Computed values

We ran DFT (r2SCAN) on lithium niobate-type TiMgO3 and found that its static permittivity is 21.9. Measurements on TiMgO3 (R-3) find a static permittivity of 17 (ceramic, at 1 MHz).

When GaCu2AsSe4 (I-42m, No. 121) is calculated with PET-OMat-S (machine-learned potential) (remark: without LO-TO splitting), the top optical phonon is 215 cm-1.

When RbNaCdTe2 (I-4m2) is calculated with DFT (r2SCAN), the lattice constant a is 4.755 Å, the lattice constant c is 15.56 Å, the density is 4.493 g/cm³, the mean distance to the nearest neighbour is 3.162 Å and the mean distance from Rb to its 8 nearest neighbours is 3.981 Å.

We ran EAM (force field) on Al4Ni3Fe (P4/mmm, No. 123) (+1.2% equibiaxial strain in (100)) and found that its lowest optical phonon at the zone centre (negative if imaginary) is 90.65 cm⁻¹.

When V7Mo (I4/mmm) is calculated with DFT (r2SCAN) (remark: without LO-TO splitting), the top optical phonon is 283 cm-1.

We ran optB88-vdW on TiGeSi2O8 (Immm) (+1.6% biaxial strain in the (001) plane, other dimensions held) and found that its energy relative to the unstrained cell is 10.22 meV/atom and its mean in-plane stress, positive in tension is 10.79 GPa.

We ran r²SCAN+rVV10 on PtHgF6 (R-3) (remark: doubtful) and found that its hole mass (harmonic mean over directions) is 2.918 m_e.

When GaPdLa2 (P4/mmm, No. 123) is calculated with DFT (r2SCAN), the resistivity times mean free path, ρλ (in the basal plane) is 20.00 10⁻¹⁶ Ω m² and the resistivity times mean free path, ρλ (along c) is 24.77 10⁻¹⁶ Ω m².

When Ba2NiCd (R3m) is calculated with DFT-PBEsol, the energy of formation is -0.08 eV/atom.

We ran hybrid DFT (HSE06) on La2Ba2O2Se3 (C2/m, No. 12) and found that its calculated band gap is 2.75 eV.

When Zn2HgCdSe4 (I-4, No. 82) is calculated with DFT (r2SCAN) (remark: without LO-TO splitting), the top optical phonon is 215 cm-1.

We ran DFT-PBEsol on Al5Sb3Te3 (Pmm2, No. 25) (remark: doubtful) and found that its static permittivity is 12.0.

We ran revPBE0 on spinel Ga2ZnO4 (Fd-3m, No. 227) (P = 6 GPa) and found that its calculated smallest direct gap is 5.552 eV.

When YSc5O9 (P3m1, No. 156) is calculated with hybrid DFT (HSE06), the calculated smallest direct gap is 5.563 eV.

When SrBaKRbCl6 (R3, No. 146) is calculated with MS-PBEl, the mean electron mass is 0.49 m_e.

We ran SCAN on Rh2TiHf3 (P4mm, No. 99) (-1.5% equibiaxial strain in (001)) and found that its calculated band gap is 0.00 eV.